A Ta_i center in alpha-GaN (charge +3, atom: N with 1 Ta at 1.97 Å and 3 Ga at 1.98 to 1.99 Å, 2.0 Å from the defect) was studied in HSE06 ΔSCF on r2SCAN geometries (remark: such values missed their lab check; metastable, as the same atoms form a lower defect), where its N 1s XPS chemical shift relative to the defect-free host equals 1.31 eV.
An N atom (in C6H17HfN2O; bonded to 2 C and Hf) of the adsorbed product of the step O-Hf(NEtMe)3* + H2O → O-Hf(NEtMe)2(OH)* + HNEtMe (earlier: Hf(NEtMe)4 binds at O-H and loses NEtMe as HNEtMe) on non-crystalline InGaZnO4 carrying 6.9 OH per nm² of surface (adsorbate coverage of 0.86 per nm²) was studied in PBEsol ΔSCF on r2SCAN+rVV10 geometries (remark: not checked against measurements; one small patch, and a learned potential made the glass; the surface is metastable, as it has a lower form; the product may have lower forms), where its change in N 1s binding energy from its value for N bonded to 2 C and one Hf in tetrakis(ethylmethylamido)hafnium(IV) vapour equals -0.98 eV.
An N atom (bonded to 2 Si at 1.68 to 1.71 Å and 1 Ga at 1.91 Å; 2.7 Å from the defect's centre; 1.1 Å into the amorphous Si3N4 from the interface at the metal face (0001) of Al0.25Ga0.75N) at an N dangling bond (backed by two Si and one Al) (charge -1; 1.1 Å into the amorphous Si3N4 from the interface at the metal face (0001) of Al0.25Ga0.75N) in a stack of Si3N4 on the polar faces of Al0.25Ga0.75N was studied in HSE06 ΔSCF (remark: atoms' shifts narrowly missed their lab check; one small model of the interface), where its N 1s core-level shift relative to the same atom in the defect-free structure equals -0.78 eV.
Ga on As's site next to N on As's site in zinc-blende GaAs in F-43m (charge -2, atom: N with 4 Ga at 2.03 to 2.12 Å, part of the defect) was studied in r2SCAN ΔSCF (remark: such values missed their lab check; one k-point can split like atoms by about 0.3 eV), where its N 1s core-level shift with respect to N_As in the 0 charge state equals -0.59 eV, its initial-state contribution to the N 1s core-level shift relative to substitutional N on the As site in charge state 0 equals -0.59 eV and its final-state component of the N 1s CLS (vs. N_As with q = 0) equals 0.00 eV.
The Mg_Al–Zr_Al complex in wurtzite AlN (charge 0, atom: N with 2 Al at 1.86 Å, 1 Zr at 1.99 Å and 1 Mg at 2.07 Å, 2.0 Å from the defect) was studied in PBEsol ΔSCF on r2SCAN geometries (remark: such values missed their lab check), where its N 1s XPS chemical shift relative to the defect-free host equals -0.37 eV.
Within HSE06 ΔSCF on r2SCAN+rVV10 geometries, an N atom (in C11H24HfN3; bonded to 2 C and Hf; N-C 1.45 Å, N-Hf 2.08 Å) of reacted HfCp(NMe2)3 (turned into C11H24HfN3 (with H from the slab, on O)) on anatase TiO2(001) hydroxylated to 4.7 terminal OH groups/nm² (adsorbate coverage of 0.78 per nm²) (remark: not checked against measurements; the real surface's full reconstruction is left out; other products may be lower) is found to have a core-level shift of N 1s, referenced to N bonded to 2 C and Hf in isolated HfCp(NMe2)3, mean of 3 such atoms of -0.32 eV.
An N atom (in C6H18N3Ti; bonded to 2 C and Ti, and to Si of the surface; one of 2 alike) of reacted Ti(NMe2)4 (split into C6H18N3Ti (on N and Si) and C2H6N (on Si)) on β-Si3N4 (0001) surface without adsorbates (adsorbate coverage of 0.67 per nm²) was studied in PBEsol ΔSCF on r2SCAN+rVV10 geometries (remark: not checked against measurements; the surface is metastable, as it has a lower form; other products may be lower), where its ΔEB(N 1s) relative to N bound to 2 C and Ti in TDMAT vapor equals 1.62 eV.
Within PBEsol ΔSCF on r2SCAN geometries, the N_O–N_O complex in ZrSiO4 in I4_1/amd, No. 141 (charge 0, atom: N with 1 N at 1.52 Å, 1 Si at 1.70 Å and 1 Zr at 2.07 Å, part of the defect) (remark: such values missed their lab check) is found to have a N 1s core-level shift with respect to N_O in the -1 charge state of 2.36 eV.
An N atom (bonded to 3 Ta at 2.06 to 2.68 Å and 2 Hf at 2.10 to 2.15 Å; 0.8 Å from the defect's centre; 1.5 Å into the monoclinic HfO2(001) from the electrode's outer plane) at an O vacancy (1.9 Å into the monoclinic HfO2(001) from the electrode's outer plane) in a stack of m-HfO2(001) between two TaN(001) contacts was studied in PBEsol ΔSCF on r2SCAN geometries (remark: atoms' shifts narrowly missed their lab check; one small model of the interface; the stack has a lower, rebuilt form; atoms move off their sites), where its N 1s core-level shift relative to the same atom in the defect-free structure equals -0.88 eV, its N 1s ΔBE, initial-state part (with defect minus without, same atom) equals -0.86 eV and its contribution of final-state screening to the nitrogen 1s XPS shift compared with the same atom without the defect equals -0.02 eV.
An N atom (bonded to 3 F, and to W of the surface) of intact adsorbed NF3 on adsorbate-free W (110) facet (adsorbate coverage of 0.88 per nm²) was studied in RPBE ΔSCF on r2SCAN+rVV10 geometries (remark: not checked against measurements; at best metastable, as a reacted form is lower), where its EB(N 1s) + Φ(adsorbate-free surface) − EB(N 1s of N bonded to 3 F in gas-phase NF3) equals -4.57 eV.
An N atom (bonded to 2 H and N, and to Hf of the surface) of intact adsorbed N2H4 on hydroxylated m-HfO2(001) at a bridging OH coverage of 7.6 nm⁻² (adsorbate coverage of 0.95 per nm²) was studied in r2SCAN ΔSCF on r2SCAN+rVV10 geometries (remark: not checked against measurements), where its N 1s BE shift (reference: N attached to N and 2 H in N2H4 vapor) equals 0.32 eV, its ΔBE_initial-state(N 1s) vs. N bonded to 2 H and N in N2H4(g) equals 2.22 eV and its final-state contribution to the N 1s core-level shift relative to N bonded to 2 H and N in gas-phase N2H4 equals -1.90 eV.
Within PBEsol ΔSCF on r2SCAN+rVV10 geometries, an N atom (in a molecule with no bond to the surface; bonded to 2 C and Mo; accepting an H bond from O; one of 2 alike) of intact adsorbed Mo(NtBu)2(NMe2)2 on OH-terminated α-cristobalite SiO2(101) bearing 4.9 single Si–OH groups per square nanometer (adsorbate coverage of 0.61 per nm²) (remark: not checked against measurements) is found to have a core-level N 1s binding-energy shift relative to N bonded to 2 C and Mo in gaseous Mo(NtBu)2(NMe2)2 of 0.84 eV.
Within r2SCAN ΔSCF on HSE06 geometries, an N atom (bonded to 1 H at 1.01 Å and 2 Si at 1.69 to 1.73 Å; 3.2 Å from the defect's centre; 5.0 Å into the amorphous Si3N4 from the other interface) at an N vacancy (charge 0; spin moment 1 μB; 4.2 Å into the amorphous Si3N4 from the interface) in a stack of Si3N4 on Si(111) (remark: atoms' shifts narrowly missed their lab check; one small model of the interface; the mean of any spin-split line; atoms move off their sites) is found to have a N 1s chemical shift from the average binding energy in the bulk-like region of the amorphous Si3N4 in the absence of the defect of 0.07 eV.
Within PBEsol ΔSCF on r2SCAN geometries, the N_O–W_Hf complex in HfZrO4 (hafnium zirconium oxide) in Pc, No. 7 (polar orthorhombic phase, Hf and Zr in alternate (001) planes, charge +3, on the O site with 2 Hf at 2.04 to 2.13 Å and 1 Zr at 2.17 Å, atom: N with 1 O at 1.47 Å, 1 W at 1.86 Å and 1 Zr at 2.31 Å, part of the defect) (remark: such values missed their lab check) is found to have a N 1s core-level shift with respect to N_O in the -1 charge state of 3.85 eV.
An N atom (bonded to 2 C and Zr, and to Mo of the surface; one of 3 alike) of intact adsorbed Zr(NEtMe)4 on bare Mo(110) (coverage 0.65 per nm²) was studied in RPBE ΔSCF on r2SCAN+rVV10 geometries (remark: not checked against measurements), where its core-level N 1s binding-energy shift (relative to N bonded to 2 C and Zr in gaseous Zr(NEtMe)4, after adding the adsorbate-free surface's work function) equals 0.42 eV.
Within HSE06 ΔSCF on r2SCAN geometries, the N_O–V_O complex in HfSiO4 in I4_1/amd, No. 141 (charge +3, atom: N with 1 O at 1.57 Å, 1 Si at 1.81 Å and 2 Hf at 2.24 to 2.34 Å, part of the defect) (remark: such values missed their lab check) is found to have a N 1s core-level shift with respect to N_O in the -1 charge state of 5.56 eV.